{"compound": "Al(CH3)2 on CH3O-covered, Al-terminated Al3Ta(110) (CH3O coverage 8.6 nm⁻²)", "system": "A = 1.4 nm²", "method": "rev-vdW-DF2", "remark": "the surface itself rearranges; the layer rearranges into a higher form than its reference, and a lower one may exist; an adsorbed state may be short-lived; the layer has a lower arrangement that the search missed", "longest Al-C bond length in the adsorbate [Å]": 2.00, "longest C-H bond length in the adsorbate [Å]": 1.11}
{"compound": "Al(C2H5)3 adsorbed on Al/Ni-terminated NiAl(110) precovered with 2.4 acac per nm²", "system": "1.64 nm² cell, acac: acetylacetonate", "method": "rev-vdW-DF2", "longest Al-C bond length in the adsorbate [Å]": 2.01, "max. C-C bond length (adsorbate) [Å]": 1.54}